{"formula": "In3GaBN5", "sg": "R3m", "xc": "DFT-PBEsol", "average volume per atom [A^3/atom]": 13}
{"formula": "FeGa2", "sg": "Fddd", "xc": "DFT-HSE06", "average volume per atom [A^3/atom]": 13}
{"formula": "ZrHf4Co", "sg": "P4/mmm", "case": "-2.4% uniaxial strain along [001]", "xc": "DFT-r2SCAN", "N(E) within ~0.2 eV of EF [states/eV per atom]": 1.035, "applied uniaxial stress (σ > 0 for tension) [GPa]": -2.085}
{"formula": "H4MnAs3NS6", "sg": "R3", "case": "+0.75% biaxial strain in the (0001) plane", "xc": "DFT-HSE06", "conduction-band effective mass [m0]": 0.90}
{"formula": "Y6Rh2Al5InGe4", "sg": "Amm2", "xc": "DFT (LDA)", "calculated electronic band gap [eV]": 0.0}
{"formula": "YHfTaO6", "sg": "P-31c", "xc": "DFT-PBEsol", "calculated electronic band gap [eV]": 4.1}
{"formula": "Sr3In2O5Se", "sg": "P4/mmm", "xc": "SCAN0", "calculated electronic band gap [eV]": 3.0}
{"formula": "Zr5NbC5", "sg": "C2/m", "xc": "r2SCAN+D3(BJ)-ATM", "average volume per atom [A^3/atom]": 14}
{"formula": "KRbSn2O3", "sg": "R-3m", "xc": "DFT-r2SCAN", "conduction-band effective mass [m0]": 0.31}
{"formula": "L12 ZrIr3", "case": "at 2 GPa", "xc": "HISS+SOC", "calculated electronic band gap [eV]": 0.0}
{"formula": "GaAl2C", "sg": "R-3m", "xc": "HISS", "calculated electronic band gap [eV]": 0.0}
{"formula": "In8Sb2AsP3", "sg": "Pm", "xc": "r2SCAN+rVV10", "average volume per atom [A^3/atom]": 24}